Computed values

We ran r2SCAN+rVV10 on tantalum(110)/palladium silicide (11$\bar{2}$1) (remark: this method failed its lab check) and found that its separation work is 4.10 J/m^2, its work of adhesion (capped at twice the metal surface energy) is 4.10 J/m^2 and its contact angle is 64 °. We ran r2SCAN with HSE06 band edges on a RuW/a-HfO$_{2}$ stack (remark: a learned potential made the glass; doubtful) and found that its barrier height Φ$_{Bp}$ is 3.778 eV. We ran r2SCAN+rVV10 with HSE06 band edges on Pm-3m NdHg(100) on Pnma Sb2S3(100) (remark: this method failed a lab check: a barrier's change between two metals on one substrate; 4f levels left out) and found that its barrier height Φ$_{Bn}$ is 0.59 eV and its barrier height Φ$_{Bp}$ is 1.19 eV. We ran r2SCAN with HSE06 band edges on NiGe on AlAs(001) (remark: this method failed a lab check: a barrier's change between two contacts on one III–V crystal; this method failed a lab check: a barrier's change between two nitrides or other such compounds on Si or Ge) and found that its barrier height Φ$_{Bn}$ is 0.83 eV and its barrier height Φ$_{Bp}$ is 1.16 eV. We ran r2SCAN+rVV10 on a Fm$\bar{3}$m copper(100)/Pa$\bar{3}$ MgSe$_{2}$(100) stack and found that its shortest nearest-neighbour distance across the interface is 2.33 Å and its interface dipole is -0.08 eV. When a Zn$_{0.875}$Mg$_{0.125}$Se$_{0.6875}$Te$_{0.3125}$/AlPSb (Sb fraction 0.75) heterostructure, (110) orientation, at the in-plane lattice constant of InP is calculated with HSE06+SOC (remark: this method failed a lab check: barrier for electrons), the conduction band lineup (second layer measured from the first layer) is 0.191 eV. We ran r2SCAN+rVV10 on F-43m ZnTe(110) on P63/m Ba4Ta2O9(10-10) and found that its ideal work of separation (W$_{sep}$) is 0.57 J/m^2, its shortest nearest-neighbour distance across the interface is 1.93 Å and its interface dipole is 2.19 eV. We ran DFT-r2SCAN on crystalline TaTl on amorphous ZrO2 (remark: a learned potential made the glass) and found that its vacuum work function of the electrode cleaved from the insulator is 3.921 eV and its work of separation W$_{sep}$ without relaxation is 1.901 J/m^2. When tin(100)/tantalum pentoxide (110) is calculated with r2SCAN+rVV10, the interface distance d$_{int}$ is 2.36 Å. When an I$\bar{4}$2d copper aluminum diselenide (110)/R$\bar{3}$m barium orthovanadate (01$\bar{1}$2) stack is calculated with r2SCAN+rVV10, the ideal work of separation (W$_{sep}$) is 1.08 J/m^2, the shortest nearest-neighbour distance across the interface is 1.78 Å and the interface dipole is 2.41 eV. We ran r2SCAN+rVV10 with HSE06 band edges on P3121 Te(10-10) on I-42m Cu2ZnGeS4(110) and found that its valence band lineup (film measured from the substrate) is 0.69 eV and its conduction band lineup (film measured from the substrate) is -0.56 eV. When a Ba$_{0.5}$Ca$_{0.5}$SnO$_{3}$/Y$_{0.5}$Bi$_{0.5}$ScO$_{3}$ heterostructure, (001) orientation, at the in-plane lattice constant of GdScO$_{3}$ is calculated with a dielectric-dependent hybrid+SOC, the valence band lineup (first layer measured from the second layer) is -1.871 eV, the calculated bandgap of the first layer is 4.330 eV and the calculated bandgap of the second layer is 4.195 eV.